Simulation summary

## AgCd2AlTe4 [I-42m], (110) surface
band alignment (HSE06, as a correction to r2SCAN+rVV10) results
HSE06 limiting driving force for water splitting at pH 7 on the most stable surface: 0.29 eV

## Cs2NaRhF6(1 1 1) surface [Fm-3m]
band alignment (HSE06, as a correction to r2SCAN+rVV10) results
remark: about 1.0 eV more on a face of like energy
HSE06 limiting driving force for water splitting at pH 7 on the most stable surface: 0.25 eV